Calculated properties

Task: estimate the r²SCAN+rVV10 result for Cd1 Cs1 Lu1 Te3 (Cmcm).
Answer: ρ 6.16 g/cm3, formation energy with respect to competing phases -13 meV atom⁻¹ and E_coh 3.61 eV/atom
In experiments on it, the density is 6.106 g/cm³ (orthorhombic, X-ray density).

Task: estimate the DFT (r2SCAN) result for Cu1 Li1 Sb1 (F-43m).
Answer: ρ 5.88 g/cm3, formation energy with respect to competing phases 0 meV atom⁻¹, E_coh 3.02 eV/atom and density of states at the Fermi level 0.37 per eV per atom

Q: What does DFT (r2SCAN) give for ScRuGe2 (Pbam)?
A: The ρ is 7.41 g/cm3, the formation energy with respect to competing phases is -42 meV atom⁻¹, the E_coh is 5.21 eV/atom and the density of states at the Fermi level is 0.43 per eV per atom.

Q: What does DFT (r2SCAN) give for Y2HfCu4Ge4 (Imm2)?
A: The ρ is 8.13 g/cm3, the formation energy with respect to competing phases is 24 meV atom⁻¹, the E_coh is 4.75 eV/atom and the density of states at the Fermi level is 0.18 per eV per atom.